DFT results

With DFT-LDA, we obtain for $\mathrm{Mg_{Li}}$ in BaLi$_{2}$As$_{2}$ (space group I4/mmm) (1/18 substitution) (remark: doubtful) a total magnetic moment per cell of 0.011 Bohr magnetons and a maximum local spin moment of 0.000 Bohr magnetons.